DFT results

With r²SCAN+rVV10, we obtain for GaNaK2P2 [Ibam] an elastic constant (C11) of 47.0 GPa, an elastic constant (C12) of 18.5 GPa, an elastic constant (C13) of 11.1 GPa, an elastic constant (C22) of 48.8 GPa, an elastic constant (C23) of 18.9 GPa and an elastic constant (C33) of 67.4 GPa.